solid Fe2(CO)6(Se2), molecular crystal, space group P-1, 2 formula units per primitive cell by rev-vdW-DF2 => average Fe–C bond length 1.763 angstrom, average Fe–Se bond length 2.378 angstrom, average distance between bridged Fe atoms 2.575 angstrom, minimum intermolecular Se–O distance 2.93 angstrom, minimum intermolecular O–C distance 3.09 angstrom, minimum intermolecular Se–C distance 3.53 angstrom
solid Fe(C11H16BO2)(C5H5) (C11H16BO2 has SMILES CC1(C)OB([c-]2cccc2)OC1(C)C), P21/c phase, molecular solid, 4 formula units in each primitive cell by rev-vdW-DF2 => average Fe–C bond length 2.040 angstrom, minimum intermolecular O–H distance 2.37 angstrom, minimum intermolecular C–H distance 2.78 angstrom, shortest intermolecular H···H distance 2.25 angstrom